Formula & Symmetry & System & Functional & Remark & Result \\
\hline
KLuS2 & C2/m & P substituting for S, under -1.5% of biaxial strain in the (10-10) plane, 1 in 18 & GGA-PBEsol & - & substitution energy 3.4 eV \\
NbRu2Al & P4/mmm & (110) surface plane, t_film = 8.8 Å & GGA-PBEsol & doubtful & density of states within about 0.2 eV of the Fermi level 0.585 states/eV per atom \\
Ga4AlP5 & Imm2 & (100) surface plane, t_film = 3.9 Å & HSE06@PBE & - & calculated band gap 2.7 eV \\
Ga4Se3S & P3m1 & point defect Sn_Ga (site 4 of 4), 1/16 substitution & PBE+D3(BJ) & doubtful & calculated widest gap near the Fermi level 0.314 eV \\